Crystal & Space group & Case & Theory & Remark & Maximum site-projected spin moment [Bohr magnetons] \\
\hline
RuAg & P$\bar{6}$m2, hexagonal & - & WC & doubtful & 0.482 \\
CaFe$_2$S$_4$ & I4$_1$/amd, tetragonal & at 3 GPa & HSEsol & - & 1.234 \\
Ba$_4$V$_6$MoO$_{16}$ & Fmm2, orthorhombic & - & r²SCAN & - & 1.730 \\
Rb$_2$Ni$_3$SnF$_{12}$ & R$\bar{3}$m, rhombohedral & - & PBE+U & - & 1.840 \\